Simulation summary

revPBE gives TaNbSe8 (space group P422) a density of states at the Fermi level of 0.249 states/eV per atom.

LDA gives Na2Hf2O5 (space group P4/mmm) a volume of 13.4 Å³/atom.